* 1T-TiTe2: r2SCAN+D4 density 6.06 g/cm³, electronic density of states at the Fermi level N(EF) 0.41 per eV per atom; vs measured: density 6.34 g/cm³ (hexagonal)
* Ag4As2O5 in Pnna, #52: r²SCAN density 6.37 g/cm³, energy relative to competing phases 106 meV/atom, E_coh 3.54 eV per atom
* GaFe6DyGe5 in P-6m2, #187: r²SCAN density 8.32 g/cm³, energy relative to competing phases -15 meV/atom, electronic density of states at the Fermi level N(EF) 0.34 per eV per atom
* ZrTe in P-6m2: r²SCAN density 7.46 g/cm³, energy relative to competing phases -24 meV/atom, electronic density of states at the Fermi level N(EF) 0.13 per eV per atom
* Co3Ti2Sc in P4/mmm, #123, NSP calculation: r²SCAN density 6.45 g/cm³, E_coh 4.86 eV per atom, electronic density of states at the Fermi level N(EF) 1.003 per eV per atom
* MoCr3La2Sr2O12 in C2/m, #12: r²SCAN density 6.28 g/cm³, energy relative to competing phases 15 meV/atom, E_coh 6.05 eV per atom
* cubic TiLaO3: r²SCAN density 6.41 g/cm³, energy relative to competing phases 42 meV/atom, E_coh 6.91 eV per atom, electronic density of states at the Fermi level N(EF) 0.41 per eV per atom
* AlCd2AgTe4 in I-42m, #121: r2SCAN+rVV10 density 5.58 g/cm³, energy relative to competing phases 1 meV/atom, E_coh 2.91 eV per atom
* Th3Cr2N6 in I4/mmm, #139: r²SCAN density 10.15 g/cm³, energy relative to competing phases 9 meV/atom, E_coh 6.35 eV per atom, electronic density of states at the Fermi level N(EF) 0.24 per eV per atom
* InBiTe in P3m1, #156: r2SCAN+rVV10 density 6.90 g/cm³, energy relative to competing phases 37 meV/atom, E_coh 2.83 eV per atom, electronic density of states at the Fermi level N(EF) 0.05 per eV per atom
* Li7W5O16 in P1: r2SCAN+U density 6.79 g/cm³, energy relative to competing phases 86 meV/atom
* BeCaO2 in I-42d, #122: r²SCAN density 3.33 g/cm³, energy relative to competing phases 186 meV/atom, E_coh 5.79 eV per atom
* alpha-Ga5Fe6: r²SCAN density 7.84 g/cm³, energy relative to competing phases 11 meV/atom, E_coh 3.94 eV per atom, electronic density of states at the Fermi level N(EF) 0.41 per eV per atom
* Zr6Os7Ga16 in Fm-3m: MS2 density 10.66 g/cm³, electronic density of states at the Fermi level N(EF) 0.41 per eV per atom
* dolomite-type SrSnB2O6: r²SCAN density 4.51 g/cm³, energy relative to competing phases -17 meV/atom, E_coh 6.07 eV per atom
* Sn4Co8Y3 in P63mc, #186: r²SCAN density 7.86 g/cm³, energy relative to competing phases 83 meV/atom, E_coh 4.49 eV per atom, electronic density of states at the Fermi level N(EF) 0.56 per eV per atom
* RbGe3As3 in Pnma, #62: r2SCAN+rVV10 density 4.80 g/cm³, energy relative to competing phases -10 meV/atom, E_coh 3.43 eV per atom
* Au5Pd2 in C2/c, #15: r²SCAN density 16.93 g/cm³, energy relative to competing phases 20 meV/atom, E_coh 3.70 eV per atom, electronic density of states at the Fermi level N(EF) 0.27 per eV per atom
* Cd2Ag4Gd3 in I4/mmm, #139: r²SCAN density 9.21 g/cm³, energy relative to competing phases 56 meV/atom, E_coh 3.10 eV per atom, electronic density of states at the Fermi level N(EF) 0.32 per eV per atom
* cyclodecasulfur (S) in C2/c, #15: r2SCAN+rVV10 density 2.10 g/cm³, energy relative to competing phases 27 meV/atom, E_coh 3.05 eV per atom; vs measured: S (Fddd): cohesive energy 279 kJ/mol (enthalpy of atomization); S (rhombic α, Fddd): density 2.07 g/cm³ (293 K)
* stannite-type GaZn2CuS4: r2SCAN+rVV10 density 4.32 g/cm³, energy relative to competing phases 3 meV/atom, E_coh 3.69 eV per atom
* Sn3Ti7H2 in Cmmm, #65: r²SCAN density 6.28 g/cm³, energy relative to competing phases 4 meV/atom, E_coh 4.37 eV per atom, electronic density of states at the Fermi level N(EF) 0.51 per eV per atom
* antifluorite Na2S in Fm-3m: r2SCAN+rVV10 density 1.90 g/cm³, energy relative to competing phases -598 meV/atom, E_coh 3.05 eV per atom; vs measured: density 1.856 g/cm³ (cubic, 287 K), cohesive energy 2.94 eV per atom (heats of formation)
* Pt2Rh4Ce2B in P4/mmm, #123: r²SCAN density 12.65 g/cm³, energy relative to competing phases 25 meV/atom, E_coh 6.13 eV per atom, electronic density of states at the Fermi level N(EF) 0.51 per eV per atom